Computed values

Sn4SSe2Te (R3m), on the lattice of Ge4SSe2Te / HSE06 / density of states within about 0.2 eV of the Fermi energy: 0.106 states/eV per atom
beta-SrSi2 / r²SCAN / density of states within about 0.2 eV of the Fermi energy: 0.272 states/eV per atom
epsilon-Cu3Sn (Pmmn), +2.4% shear strain between [100] and [010] / MS-B86bl / density of states within about 0.2 eV of the Fermi energy: 0.266 states/eV per atom
HfCrN (P4/nmm) / r²SCAN / density of states within about 0.2 eV of the Fermi energy: 0.491 states/eV per atom
CoIn4 (Im-3m) / PBEsol / density of states within about 0.2 eV of the Fermi energy: 0.894 states/eV per atom / maximum local spin moment: 0.000 Bohr magnetons / spin polarization near the Fermi level: -25.36 %
TiNbN (P4/nmm) / optB86b-vdW / density of states within about 0.2 eV of the Fermi energy: 0.529 states/eV per atom
HfPd4Al3 (R-3m) / WC / density of states within about 0.2 eV of the Fermi energy: 0.476 states/eV per atom
Pb2TaO4 (I4/mmm) / rSCAN / density of states within about 0.2 eV of the Fermi energy: 0.391 states/eV per atom
In2AlS4 (I-4) / r²SCAN / density of states within about 0.2 eV of the Fermi energy: 0.338 states/eV per atom
Zr3AlC (Pm-3m), +1% biaxial strain in the (001) plane / PBEsol / density of states within about 0.2 eV of the Fermi energy: 0.456 states/eV per atom / elastic strain energy: 3.295 meV atom⁻¹ / average of the two in-plane principal stresses (tension taken as positive): 3.199 GPa
NiAuCu3In (P-6m2) / r²SCAN / density of states within about 0.2 eV of the Fermi energy: 0.372 states/eV per atom
RuCu3Al3 (R3m) / vdW-DF2 / density of states within about 0.2 eV of the Fermi energy: 0.577 states/eV per atom